Computed values

## ordered ZnSe0.25S0.75 (#215), interstitial magnesium atom (Mg_i), an ordered alloy
r2SCAN meta-GGA results
remark: the guest may have taken a host atom's site
nearest-neighbor Mg-S distance (charge state 0): 2.41 angstrom